DFT results

CuAuAgSn (space group F-43m); optB88-vdW (remark: doubtful: it includes the strain energy of another functional's geometry); energy of mixing from Cu2AgSn and Au2AgSn in the Fm-3m structure 25.01 meV/atom